First-principles data

DFT-r2SCAN gives trigonal Sc$_{4}$Sn$_{2}$CN in P$\bar{3}$m1, #164 a phonon-limited resistivity at 300 K of 24.0 μΩ cm. DFT-r2SCAN predicts that ε-HfH2 in I4/mmm has a phonon-limited resistivity at 300 K of 14.0 μΩ cm. In the lab, Cu2GeTe3 (phase not stated) shows a resistivity of 256.4 μΩ cm (298 K, conductivity, metallic compound). PBEsol + spin-orbit coupling predicts that orthorhombic copper germanium telluride in Imm2, #44 has a phonon-limited resistivity at 300 K of 74.0 μΩ cm. DFT-r2SCAN gives orthorhombic divanadium phosphide in Pnma, #62 a phonon-limited resistivity at 300 K of 47.0 μΩ cm. DFT-r2SCAN gives tetragonal Hf$_{2}$In$_{5}$ in P4/mbm, #127 a phonon-limited resistivity at 300 K of 31.0 μΩ cm. DFT-r2SCAN predicts that tetragonal ZrCuSn$_{2}$ in P4/nmm, #129 has a phonon-limited resistivity at 300 K of 29.0 μΩ cm. DFT-r2SCAN predicts that orthorhombic Nb$_{2}$B$_{3}$ in Cmcm, #63 has a phonon-limited resistivity at 300 K of 12.0 μΩ cm. DFT-r2SCAN gives tetragonal LaRuSi$_{3}$ in I4mm, #107 a phonon-limited resistivity at 300 K of 27.0 μΩ cm.